compound	space group	case	method	remark	result
triclinic lanthanum hypophosphite (La(H2PO2)3)	P-1	electrons in the conduction band	r2SCAN + spin-orbit coupling	The electrons are so heavy that they may hop rather than move in bands, which the calculation assumes	Seebeck coefficient α for a doping density of 1e+18/cm³ at 300 K -845 uV/K; Seebeck coefficient α for a doping density of 1e+19/cm³ at 300 K -646 uV/K; Seebeck coefficient α for a doping density of 1e+20/cm³ at 300 K -448 uV/K; Seebeck coefficient α for a doping density of 1e+21/cm³ at 300 K -246 uV/K
rhombohedral ZnAlSbTe	R3m	-	r2SCAN+rVV10 and r2SCAN	signs depend on the cell's orientation	piezoelectric matrix element d15 (strain-charge form) 1.7 pC/N; piezoelectric matrix element d22 (strain-charge form) 0.9 pC/N; piezoelectric matrix element d31 (strain-charge form) 1.0 pC/N; piezoelectric matrix element d33 (strain-charge form) -0.8 pC/N
orthorhombic RuAsP	Pmn21	holes	r2SCAN + spin-orbit coupling	The undoped crystal's own electrons and holes change the coefficient by 10 μV/K or more up to 10¹⁸ per cm³ at 600 K and up to 10¹⁹ at 900 K, and the second set's often at heavier doping and lower temperature too. Those values hang on the gap, and on giving electrons and holes the same relaxation time. r2SCAN usually makes a gap too narrow. HSE06 gives these bands a gap of 0.98 eV	peak τ-scaled power factor σS²/τ at 300 K under the constraint abs(S) ≥ 100 μV K⁻¹ 28 ×10¹⁰ W/(m K² s)
Sr2Ca2BiSbO	I4mm	-	r2SCAN and r2SCAN+rVV10	-	electronic dielectric constant 7.82; ionic dielectric constant ε_ion 9.92; refractive index 2.80; birefringence Δn 0.133; optical reflectivity at photon energies below E_g 0.224; electronic polarizability volume 32.3 Å³ per formula unit
rhombohedral Zn4TeSe3	R3m	-	r2SCAN and r2SCAN+rVV10	signs depend on the cell's orientation	linear electro-optic coefficient r33 -3.06 pm/V; linear electro-optic coefficient r22 -2.10 pm/V; linear electro-optic coefficient r13 1.38 pm/V; linear electro-optic coefficient r51 1.36 pm/V
Ag4Ni3Sb2O10	C2/m	-	r2SCAN+U	-	√⟨u²⟩ per Cartesian component for Ag at 298 K 0.110 Å; √⟨u²⟩ per Cartesian component for Ni at 298 K 0.079 Å; √⟨u²⟩ per Cartesian component for Sb at 298 K 0.072 Å; √⟨u²⟩ per Cartesian component for O at 298 K 0.085 Å
monoclinic Sn2SeS3	Cm	holes	HSE06 + spin-orbit coupling	-	Seebeck coefficient α for a doping density of 1e+18/cm³ at 300 K 613 uV/K; Seebeck coefficient α for a doping density of 1e+19/cm³ at 300 K 415 uV/K; Seebeck coefficient α for a doping density of 1e+20/cm³ at 300 K 220 uV/K; Seebeck coefficient α for a doping density of 1e+21/cm³ at 300 K 61 uV/K
trigonal CaMg2P2	P-3m1	-	r2SCAN meta-GGA	-	electron–LO-phonon coupling constant α_e 0.947; electron polaron stabilization energy 41 meV; m*_pol (electron) 0.54 m0; valence-band Fröhlich constant 0.882; h⁺ polaron binding energy 38 meV; hole effective mass including the polaron correction 0.52 m0